Calculated properties

[RPBE//r2SCAN+rVV10] Co(0001), with a full layer of H in fcc hollows, reaction MoO2Cl2 → MoO2Cl* + Cl*, 0.84 nm² cell (remark: not checked against measurements): reaction energy from the separated reactants to the adsorbed products = 2.14 eV
[rev-vdW-DF2//r2SCAN+rVV10] a-MoO3 surface (4.1 OH nm⁻²) representing the native oxide of molybdenum, reaction O-H* + Ru(tmm)(CO)3 → O-Ru(CO)3(tmm·H)* (Ru(tmm)(CO)3 = tricarbonyl(trimethylenemethane)ruthenium) at a full inhibitor layer of aniline (bound by aniline + OH* → C6H6N* + H2O; 2.7 per nm²), 1.46 nm² cell (remark: not checked against measurements; a structure isn't fully relaxed; a surface atom is drawn up, over an unknown barrier; one patch of a glass that a learned potential made): reaction energy from the separated reactants to the adsorbed products = 0.15 eV
[r2SCAN+rVV10] amorphous Al2O3 with 7.2 OH per 100 Å² of surface, reaction C8H11O2Si* + H2 → C8H12O2Si + H* at a full inhibitor layer of trimethoxy(phenyl)silane (bound by SiPh(OMe)3 + H* → SiC8H11O2* + CH4O; 1.8 per nm²), 1.11 nm² cell (remark: this method missed its lab check on layers' densities and losses; one patch of a glass that a learned potential made; the slab has a lower form): energy of the separated products relative to the separated reactants = 2.39 eV
[rev-vdW-DF2//r2SCAN+rVV10] native oxide of tungsten, modeled as amorphous WO3 with 4.1 OH per nm², reaction O-H* + MoO2Cl2 → O-MoO2Cl* + HCl at a full inhibitor layer of 3-hexyne (bound by hexyne + H* → C6H11*; 2.7 per nm²), 1.46 nm² cell (remark: not checked against measurements; one patch of a glass that a learned potential made): reaction energy from the separated reactants to the adsorbed products = 0.75 eV, energy of the separated products relative to the separated reactants = 1.03 eV